Calculated properties

Formula & Symmetry & System & Method & Remark & Substitution energy [eV] \\
\hline
YSc$_2$InN$_4$ & #65 & cadmium dopant on an indium site, sublattice concentration 1/6 & DFT (LDA) & doubtful: it includes the strain energy of another functional's geometry & 1.86 \\
nevskite (bismuth monoselenide) & - & vanadium dopant on a bismuth site (site 1 of 3), sublattice concentration 1/18 & HSE06+D3(BJ) & doubtful: it includes the strain energy of another functional's geometry & -1.30 \\
zircon-type lutetium orthovanadate & - & tellurium dopant on a vanadium site, sublattice concentration 1/8 & hybrid DFT (HSE06) & - & 7.83 \\
CaGe2O5 & P-1 & Re substituting for Ge (site 1 of 3), 1 in 8 & DFT (PBEsol) & - & 1.89 \\
ScTiCu$_4$GaAl & #123 & nickel dopant on a copper site, sublattice concentration 1/16 & DFT (r2SCAN) & - & -0.53 \\
Sc$_3$Ir$_2$Ni & #164 & ruthenium dopant on an iridium site (site 2 of 3), sublattice concentration 1/12 & MACE-MPA-0 (machine-learned potential) & - & 0.68 \\
enargite-type copper selenophosphate & - & manganese dopant on a copper site (site 2 of 2), sublattice concentration 1/12 & SOGGA11 & doubtful: it includes the strain energy of another functional's geometry & -0.07 \\
Cs3RbCd2Pb2 & Pm & In substituting for Pb (site 2 of 2), 1 in 8 & SOGGA & doubtful: it includes the strain energy of another functional's geometry & 0.68 \\